DFT results

Calculations on a (011) slab of lithium antimonate (Pnna) with r²SCAN yield a surface energy of 1.13 J/m2.

With r²SCAN, we obtain for the (10-11) surface of NbSn2 (P6222) a surface energy of 1.13 J/m2.

Calculations on a (0001) slab of strontium zinc tantalate (P-3m1) with r²SCAN yield a surface energy of 1.18 J/m2.

With r²SCAN, we obtain for a (10-1) slab of MnMgB<sub>2</sub>O<sub>5</sub> (P-1) a surface energy of 0.68 J/m2.

With r2SCAN+rVV10, we obtain for a (100) slab of calcium lanthanum sulfide (I-42d) a surface energy of 0.85 J/m2.

With r²SCAN, we obtain for a (110) slab of intermetallic TaVW (P4/nmm) a surface energy of 2.81 J/m2.

With r2SCAN+rVV10, we obtain for a (102) slab of sulfur dioxide (Aea2) (remark: may be polar) a surface energy of 0.34 J/m2.

Calculations on the (011) surface of MnP-type IrSi (Pnma) with r2SCAN+rVV10 yield a surface energy of 1.98 J/m2.

Calculations on a (100) slab of CuPt<sub>2</sub>S<sub>4</sub> (copper platinum sulfide) (P2/m) with r²SCAN yield a surface energy of 0.86 J/m2.

Calculations on the (011) surface of HfNb3 (Immm) with r²SCAN yield a surface energy of 2.15 J/m2.

With r2SCAN+rVV10, we obtain for the (01-12) surface of AuScS2 (R-3m) a surface energy of 0.58 J/m2.

With r2SCAN+U, we obtain for a (01-15) slab of CaMgFe<sub>2</sub>Ti<sub>2</sub>P<sub>6</sub>O<sub>24</sub> (R3) (remark: perhaps lowered by a distortion) a surface energy of 0.82 J/m2.

Calculations on a (221) slab of SrPd<sub>4</sub>Te<sub>2</sub> (strontium palladium telluride) (P4<sub>2</sub>/mnm) with r²SCAN yield a surface energy of 0.70 J/m2.

Calculations on a (210) slab of ErAsTe (Pnma) with r2SCAN+rVV10 yield a surface energy of 0.96 J/m2.

With r²SCAN, we obtain for a (100) slab of Zn<sub>5</sub>Se<sub>4</sub>S (I-4m2) a surface energy of 0.44 J/m2.

With r²SCAN, we obtain for a (112) slab of intermetallic DyNb<sub>2</sub>Ga<sub>4</sub> (I4/mmm) a surface energy of 1.68 J/m2.

With r²SCAN, we obtain for a (110) slab of intermetallic Zr<sub>2</sub>CdAl (P4/mmm) a surface energy of 1.55 J/m2.

With r²SCAN, we obtain for a (11-20) slab of intermetallic LiAu<sub>3</sub>Ga<sub>3</sub> (R-3) a surface energy of 0.72 J/m2.

Calculations on a (103) slab of intermetallic Hf<sub>2</sub>In (I4/mcm) with r2SCAN+rVV10 yield a surface energy of 1.82 J/m2.

With r²SCAN, we obtain for a (102) slab of DyRhSi (dysprosium rhodium silicide) (Pnma) a surface energy of 1.55 J/m2.

With r2SCAN+rVV10, we obtain for a (100) slab of intermetallic Zr<sub>2</sub>In<sub>3</sub> (P4/m) a surface energy of 1.51 J/m2.

Calculations on a (10-10) slab of WC-type chromium monocarbide (P-6m2) (nonmagnetic calculation) with r²SCAN yield a surface energy of 2.84 J/m2.

Calculations on a (021) slab of Y<sub>5</sub>Te<sub>3</sub> (yttrium telluride) (Pnma) with r²SCAN yield a surface energy of 0.71 J/m2.

With r²SCAN, we obtain for the (331) surface of Pd7Au (Fm-3m) a surface energy of 1.67 J/m2.